Q: What does PBEsol give for Cu2InGaO4 [R-3m] (on the lattice of Cu2InAlO4)?
A: The mean distance to the nearest neighbour is 1.881 Å and the mean distance from the Ga site to its 6 nearest neighbours is 2.015 Å.

Task: estimate the PET-OMAD-S (machine-learned potential) result for w-BN [P6₃mc, no. 186].
Answer: mean lattice thermal conductivity at 300 K 676.5 W/(m K), lattice thermal conductivity across the c axis at 300 K 693.8 W/(m K), lattice thermal conductivity along the c axis at 300 K 641.8 W/(m K) and mean lattice thermal conductivity at 300 K with a single isotope of each element 1187 W/(m K)
Experiment gives BN (hexagonal, P63/mmc) a thermal conductivity of 3 W/(m K) (along c, approximate value). Experiment gives BN (phase not stated) a thermal conductivity of 60 W/(m K) (ceramic, 298 to 373 K) and a thermal conductivity of 390 W/(m K) (in the basal plane, 300 K, pyrolytic, parallel to layers, 95.6% dense).

Task: estimate the LDA result for AlIn3 [I4/mmm].
Answer: density of states within about 0.4 eV of the Fermi level 0.412 states/eV per atom

Q: What does MACE-MPA-0 (machine-learned potential) give for indium gallium nitride (In₂GaN₃) [P3̄m1, no. 164] (under biaxial strain of +3% in the (0001) plane, other dimensions fixed)?
A: The lowest optical phonon at the zone centre (negative if imaginary) is -102.8 cm⁻¹.